Calculated properties

the MgF2(110) (P42/mnm)/SrZnO2(001) (Pnma) heterojunction was studied in r2SCAN+rVV10 with HSE06 band edges, where its valence offset (film less substrate) equals -3.78 eV and its conduction offset (film less substrate) equals 2.00 eV.

the CdCN2(01-12) (R-3m)/Zn2PN3(100) (Cmc21) heterojunction was studied in r2SCAN+rVV10 with HSE06 band edges, where its valence offset (film less substrate) equals 0.293 eV and its conduction offset (film less substrate) equals -0.322 eV.

Within r2SCAN+rVV10 with HSE06 band edges, Cmce Bi2TeO6(010) on Fm-3m NaCl(100) is found to have a valence offset (film less substrate) of 0.805 eV and a conduction offset (film less substrate) of -2.91 eV.

Fd-3m ZnRh2O4(100) on Pm-3m BaSnO3(100) was studied in r2SCAN+rVV10 with HSE06 band edges, where its valence offset (film less substrate) equals -0.0888 eV and its conduction offset (film less substrate) equals 0.261 eV.

the La2Hf2O7(110) (Fd-3m)/GeSe(001) (Pnma) heterojunction was studied in r2SCAN+rVV10 with HSE06 band edges, where its valence offset (film less substrate) equals -3.41 eV and its conduction offset (film less substrate) equals 1.16 eV.

Within r2SCAN+rVV10 with HSE06 band edges, the BeO(0001)A (P63mc)/Al2O3(01-12) (R-3c) heterojunction is found to have a valence offset (film less substrate) of -0.120 eV and a conduction offset (film less substrate) of 1.28 eV.

the NiFe2O4(011) (Imma) [spinel (111)]/FeAs2(010) (Pnnm) heterojunction was studied in r2SCAN+rVV10 with HSE06 band edges, where its valence offset (film less substrate) equals -0.907 eV and its conduction offset (film less substrate) equals 0.283 eV.

the TmNiSb(110) (F-43m)/CuNbO3(110) (C2/m) heterojunction was studied in r2SCAN+rVV10 with HSE06 band edges (remark: 4f levels left out), where its valence offset (film less substrate) equals 1.67 eV and its conduction offset (film less substrate) equals -0.193 eV.

Pnma LaInO3(001) on P42/mnm GeO2(110) was studied in r2SCAN+rVV10 with HSE06 band edges, where its valence offset (film less substrate) equals 0.746 eV and its conduction offset (film less substrate) equals 1.35 eV.

the TlBiS2(10-11) (R-3m)/Rb2HgO2(101) (I4/mmm) heterojunction was studied in r2SCAN+rVV10 with HSE06 band edges, where its valence offset (film less substrate) equals 1.85 eV and its conduction offset (film less substrate) equals -1.15 eV.

the CaZrO3(010) (Pnma)/InGaO3(11-20) (P63/mmc) heterojunction was studied in r2SCAN+rVV10 with HSE06 band edges, where its valence offset (film less substrate) equals -0.997 eV and its conduction offset (film less substrate) equals 1.34 eV.

the Pr2O2Se(0001) (P-3m1)/CuInSe2(101) (I-42d) heterojunction was studied in r2SCAN+rVV10 with HSE06 band edges (remark: 4f levels left out), where its valence offset (film less substrate) equals -0.0420 eV and its conduction offset (film less substrate) equals 2.22 eV.